Calculated properties

[r²SCAN] tetragonal Pd2AgZn (P4/mmm, No. 123), lattice parameters set to Au2AgZn values: resistivity from phonons at 300 K (in the basal plane) = 3.860 μΩ cm, resistivity from phonons at 300 K (along c) = 4.084 μΩ cm, electron-phonon coupling constant λ = 0.146, electrons' mean free path at 300 K = 33.83 nm
[r²SCAN] TiPd4 (I4/m): resistivity from phonons at 300 K (in the basal plane) = 78.37 μΩ cm, resistivity from phonons at 300 K (along c) = 72.34 μΩ cm, electron-phonon coupling constant λ = 0.500, electrons' mean free path at 300 K = 2.496 nm
[r²SCAN] tetragonal TiAgZnIn (P4mm, No. 99): resistivity from phonons at 300 K (in the basal plane) = 21.17 μΩ cm, resistivity from phonons at 300 K (along c) = 22.58 μΩ cm, electron-phonon coupling constant λ = 0.292, electrons' mean free path at 300 K = 7.479 nm
[r²SCAN] tetragonal IrPtCu2 (P4mm, No. 99), lattice parameters set to IrNiCu2 values: resistivity from phonons at 300 K (in the basal plane) = 8.840 μΩ cm, resistivity from phonons at 300 K (along c) = 13.15 μΩ cm, electron-phonon coupling constant λ = 0.327, electrons' mean free path at 300 K = 8.814 nm
[PBEsol] Mg3Pd4In2 (P-3m1), on the lattice of Mg3Pd4Al2: resistivity from phonons at 300 K (in the basal plane) = 7.032 μΩ cm, resistivity from phonons at 300 K (along c) = 13.40 μΩ cm, electron-phonon coupling constant λ = 0.345, electrons' mean free path at 300 K = 13.95 nm
[r²SCAN] tetragonal Rh3Pt (I4/mmm, No. 139): resistivity from phonons at 300 K (in the basal plane) = 6.136 μΩ cm, resistivity from phonons at 300 K (along c) = 6.839 μΩ cm, electron-phonon coupling constant λ = 0.422, electrons' mean free path at 300 K = 6.496 nm
[r²SCAN] Pt2Zn2Si (P-3m1): resistivity from phonons at 300 K (in the basal plane) = 11.32 μΩ cm, resistivity from phonons at 300 K (along c) = 20.80 μΩ cm, electron-phonon coupling constant λ = 0.458, electrons' mean free path at 300 K = 8.808 nm
[r²SCAN] hexagonal Ti2SbP (P63/mmc, No. 194): resistivity from phonons at 300 K (in the basal plane) = 33.80 μΩ cm, resistivity from phonons at 300 K (along c) = 27.70 μΩ cm, electron-phonon coupling constant λ = 0.138, electrons' mean free path at 300 K = 11.74 nm
[r²SCAN] tetragonal Ta3W2Ru (P4/mmm, No. 123): resistivity from phonons at 300 K (in the basal plane) = 9.651 μΩ cm, resistivity from phonons at 300 K (along c) = 12.91 μΩ cm, electron-phonon coupling constant λ = 0.269, electrons' mean free path at 300 K = 13.36 nm
[PBEsol] hexagonal LaAu3Cu2 (P6/mmm, No. 191) (remark: doubtful): resistivity from phonons at 300 K (in the basal plane) = 37.20 μΩ cm, electron-phonon coupling constant λ = 0.511
[r²SCAN] L1₁-ordered PtCu: resistivity from phonons at 300 K (in the basal plane) = 2.874 μΩ cm, resistivity from phonons at 300 K (along c) = 4.915 μΩ cm, electron-phonon coupling constant λ = 0.159, electrons' mean free path at 300 K = 27.67 nm
[r²SCAN] rhombohedral Ti2ZrMo2 (R-3m, No. 166): resistivity from phonons at 300 K (in the basal plane) = 79.74 μΩ cm, resistivity from phonons at 300 K (along c) = 44.07 μΩ cm, electron-phonon coupling constant λ = 0.939, electrons' mean free path at 300 K = 2.098 nm